DFT-r2SCAN gives the 13 O atoms (those within 4 Å of the defect) at an O vacancy holding two H (charge 0; as two H on metals; the missing O was bonded to 2 Ga and 1 Zn; nearest metals Ga at 1.7 Å, Ga at 1.9 Å, Zn at 2.0 Å, Zn at 3.8 Å and In at 3.9 Å) in non-crystalline InGaZnO₄ (remark: not checked against measurements; a learned potential made the glass) an initial-state ⟨E_B(defect) − E_B(no defect)⟩ for the O 1s level of the same atoms of 0.03 eV.